DFT results

* CH3CH(CH3)OH adsorbed on Ir(111) precovered with 1.9 hfac per nm², 1.61 nm² cell, hfac: hexafluoroacetylacetonate: rev-vdW-DF2 (remark: this method missed its lab check on clean surfaces; the clean surface's cell may differ in width) change in adsorption energy from the clean surface (positive if weaker) -0.14 eV